[Hartree-Fock] MgHg2Se3 in Cmc21, No. 36: calculated band gap Eg = 7.09 eV
[PBEsol+D3] CsRbKP in F-43m, No. 216: calculated band gap Eg = 1.25 eV
[mBEEF] InAl3AsSb3 in R3m, No. 160, in the unit cell of InAl3PSb3: calculated band gap Eg = 0.95 eV
[r²SCAN] Nb6Ga2C in P4/mmm, No. 123: calculated band gap Eg = 0.00 eV
[LDA] Zr3O2S in P63/mmc, No. 194, in the unit cell of Zr3C2S: calculated band gap Eg = 0.00 eV
[LDA] B3 BeS, pressurized to 4.5 GPa: calculated band gap Eg = 2.75 eV; vs experiment: BeS (F-43m) at ambient pressure: band gap = 5.5 eV
[HSE06] LuBiO4 in C2/c, No. 15: calculated band gap Eg = 2.03 eV
[HSE06] Sc2CuAgSe4 in Cm, No. 8, pressurized to 1.5 GPa: calculated band gap Eg = 1.77 eV
[HISS+SOC] CaGa2SiP4 in I-42m, No. 121: calculated band gap Eg = 1.76 eV
[r²SCAN] Pb4SeS2Te in C2/m, No. 12: calculated band gap Eg = 0.79 eV
[rSCAN] MgAl in P4/mmm, No. 123: calculated band gap Eg = 0.00 eV; vs experiment: MgAl (phase not stated): band gap = 0 eV (metallic, no gap)
[MS2] W, +2.25% [110] uniaxial strain: calculated band gap Eg = 0.00 eV; vs experiment: unstrained W (Im-3m): band gap = 0 eV (a metal, no gap)
[PBEsol] Sc3ZnO in Pm-3m: calculated band gap Eg = 0.00 eV
[M11] YIn2GaN4 in Pm, No. 6: calculated band gap Eg = 6.91 eV
[HSE06] NaPtPS4 in I4/mcm, at 1.5 GPa: calculated band gap Eg = 2.48 eV
[r²SCAN] MgZr3 in I4/mmm, -0.75% biaxial strain in the (001) plane: calculated band gap Eg = 0.00 eV